1. IrCl(CO)3 on CO/Ir(111) at a precoverage of 5.8 CO/nm², supercell area of 1.03 nm²: rev-vdW-DF2 (remark: the layer rearranges into a higher form than its reference, and a lower one may exist) nearest-neighbor distance from adsorbate Ir to surface Ir 2.75 Å, closest C(ads)–Ir(surf) contact 2.02 Å, closest Cl(ads)–Ir(surf) contact 2.45 Å, d_max(Ir-C) within the adsorbate 2.03 Å, d_max(C-O) within the adsorbate 1.19 Å, Ir–Cl bond length in the adsorbate 2.51 Å